1. cubic MnTiF₆ in Fm-3m, neutral vacancy on the Ti sublattice, relative to the pure elements, supercell of 32 atoms: GGA-PBEsol energy of formation 10.1 eV
2. RuAl12 in Im-3, neutral Al vacancy, 26-atom cell, Al-rich: r²SCAN energy of formation 1.0 eV
3. Ca2BiAs in P4/mmm, neutral Bi interstitial, 32-atom cell, from the pure elements: PET-MAD-S 1.6 (machine-learned potential) energy of formation 2.3 eV
4. tetragonal Sc₄Ru₃In in P4/mmm, neutral vacancy on the In sublattice, relative to the pure elements, supercell of 32 atoms: SevenNet-l3i5 (machine-learned potential) energy of formation 0.9 eV
5. CeNi2P2 in I4/mmm, neutral P vacancy, 25-atom cell, from the pure elements: r²SCAN energy of formation 2.6 eV
6. monoclinic SrPbTi₂O₆ in C2/m, neutral vacancy on the O sublattice (site 6 of 6), relative to the pure elements, supercell of 40 atoms: HSE (remark: doubtful: it includes the strain energy of another functional's geometry) energy of formation 4.1 eV
7. AlBAs2 in P1, neutral As vacancy (site 1 of 6), 24-atom cell, from the pure elements: GGA-PBEsol energy of formation 2.6 eV
8. hexagonal Ba₄Rh₂AuZn in P-6m2, neutral vacancy on the Zn sublattice, relative to the pure elements, supercell of 32 atoms: MACE-MPA-0 (machine-learned potential) energy of formation 1.2 eV
9. La2AlSi in Amm2, neutral La vacancy (next to 3 Al and 4 Si), 48-atom cell, from the pure elements: MS1 (remark: doubtful: it includes the strain energy of another functional's geometry) energy of formation 2.9 eV
10. trigonal ZrSn₃S₇Te in P3m1, neutral vacancy on the Sn sublattice (site 1 of 3), relative to the pure elements, supercell of 36 atoms: r²SCAN-L (remark: doubtful: it includes the strain energy of another functional's geometry) energy of formation 0.5 eV
11. rhombohedral Na₂AgPbCl₆ in R3, neutral vacancy on the Cl sublattice (site 1 of 2), relative to the pure elements, supercell of 30 atoms: PET-MAD-S 1.6 (machine-learned potential) energy of formation 0.8 eV
12. monoclinic SnSi₇C₂ in Cm, neutral vacancy on the C sublattice (next to 2 Si), relative to the pure elements, supercell of 30 atoms: GGA-PBEsol energy of formation 0.9 eV
13. monoclinic Zr₅C₄N in C2/m, neutral vacancy on the C sublattice (site 2 of 2), relative to the pure elements, supercell of 30 atoms: SOGGA (remark: doubtful: it includes the strain energy of another functional's geometry) energy of formation 0.9 eV
14. tetragonal Zr₂TiNi₉ in P4/mmm, neutral vacancy on the Zr sublattice, relative to the pure elements, supercell of 48 atoms: BLYP (remark: doubtful: it includes the strain energy of another functional's geometry) energy of formation 1.0 eV
15. monoclinic CsTaP₂O₈ in C2/m, neutral P self-interstitial, relative to the pure elements, supercell of 48 atoms: mBEEF (remark: doubtful: it includes the strain energy of another functional's geometry) energy of formation 3.3 eV
16. triclinic InGaAsSb in P1, neutral vacancy on the As sublattice (next to 3 Ga and 1 In), relative to the pure elements, supercell of 32 atoms: PET-OMat-S (machine-learned potential) (remark: doubtful: a label or description may not fit the structure that was computed) energy of formation 2.2 eV